RPBE//r2SCAN+rVV10 run on α-cristobalite SiO₂(101) with a single-silanol surface concentration of 4.9 × 10¹⁴ cm⁻², reaction O-H* + Al(iBu)3 → O-Al(iBu)2* + isobutane (first ligand exchange), simulation box cross-sectional area: 1.63 nm2 (remark: not checked against measurements) finished: ΔE_ads of the pre-reaction complex (negative when bound) = 0.32 eV, reaction energy from separated reactants to separated products = -1.83 eV, ΔE_rxn (separated reactants → separated products, best site found) = -1.85 eV, energy of the adsorbed products relative to the separated reactants, prior to desorption = -1.39 eV, desorption energy of the gas-phase product = -0.44 eV
r2SCAN+rVV10 run on H-covered Si(111), reaction GaCH3(g) + H* → GaH(CH3)* (insertion in a surface bond) at a surface Si atom, 1.15 nm² cell (remark: not checked against measurements) finished: adsorption energy of the reactant before it reacts (negative values mean binding) = -0.34 eV, reaction energy relative to the separated reactants = -1.32 eV
rev-vdW-DF2//r2SCAN+rVV10 run on Ge(001)-2x1:H, reaction SnCl4(g) + H* → SnCl3* + HCl(g) (exchange with a surface group; the two bonds swap partners) at a surface Ge atom, slab model with a 2.56 nm² lateral cell (remark: not checked against measurements) finished: adsorption energy of the reactant before it reacts (negative values mean binding) = -0.38 eV, reaction energy from separated reactants to separated products = -0.65 eV
rev-vdW-DF2//r2SCAN+rVV10 run on β-phase Si₃N₄(0001) with surface densities of 6.0 nm⁻² for chlorine and 6.0 nm⁻² for NH, etch step (*N)2(*NH)SiCl + Cl2(g) → (*N)(*NH)SiCl2 + *NCl (Cl2 breaking the Si-N back bond (to *N)), periodic surface cell, 1.50 nm² in area (remark: not checked against measurements) finished: ΔE_ads before reaction (negative if bound) = -0.16 eV, reaction energy from the separated reactants to the product = 2.76 eV